DFT results

crystal, space group, case, method, remark, result
HfZrS3Te, Cm, +1.5% biaxial strain in the (100) plane, rVV10, -, mean atomic volume 26.1 Å³/atom
yttrium rhodium telluride (YRhTe), No. 216, biaxially strained by -2.4% in the (111) plane, hybrid DFT (HSE06), -, theoretical minimum direct band gap 0.851 eV
Li2BaCaAs2, P-3m1, -, DFT (LDA), -, E_form -1.09 eV per atom
palladium platinum telluride (PdPt3Te4), No. 12, -, hybrid DFT (HSE06), -, average DOS within approximately ±0.4 eV of the Fermi level 0.419 states/eV per atom; maximum phonon frequency at Γ (simulation cell) 165.0 cm⁻¹; enthalpy of mixing ΔH_mix from the P63/mmc end members PdTe and PtTe -11.18 meV atom⁻¹
Ga2NSb, No. 26, uniaxial strain ∥ [100]: -2.4%, DFT (LDA), -, average DOS within approximately ±0.2 eV of the Fermi level 0.232 states/eV per atom
tungsten sulfide (WS), No. 109, at the lattice parameters of NbS, hybrid DFT (HSE06), -, average DOS within approximately ±0.2 eV of the Fermi level 0.610 states/eV per atom; average Fermi velocity 4.851 10⁵ m/s
AgAuCuSbTe4, No. 16, -, PET-MAD-S 1.6 (machine-learned potential), without LO-TO splitting, top zone-centre optical mode 158 cm⁻¹
ZnGaAlSeS2Te, No. 1, -, DFT-PBEsol, -, theoretical band-gap energy 1.48 eV
B2AsSb, No. 115, -, hybrid DFT (HSE06), -, mean atomic volume 15.7 Å³/atom
ruthenium bismuth selenide (RuBiSe), No. 14, -, PBEsol+DMFT, -, theoretical band-gap energy 0.45 eV
Cs2NaInBr2Cl4, No. 139, -, r2SCAN+D3(BJ), -, static dielectric constant 7.4
CrTiSi3C5, No. 156, -, optB88-vdW, -, mean atomic volume 11.2 Å³/atom
SrAsH, No. 11, "+1.6% equibiaxial strain in (010), other strain components zero", LAK, -, ΔE vs. the undeformed cell 2.929 meV atom⁻¹; ⟨σ_∥⟩ (tension positive) 1.248 GPa
Zr-Ag-Zn compound Zr4AgZn3, No. 123, -, DFT (r2SCAN), -, mean atomic volume 18.8 Å³/atom
Mg3GeN, No. 221, -, LDA (VWN), -, average DOS within approximately ±0.2 eV of the Fermi level 0.560 states/eV per atom
LuYO3, P2/m, -, DFT (r2SCAN), -, mass per unit volume 7.902 g cm⁻³; avg. NN distance r_NN 2.229 Å; lattice parameter a 5.802 Å; cell length b 3.614 Å; length of lattice vector c 6.251 Å; β angle of the conventional unit cell 90.11 deg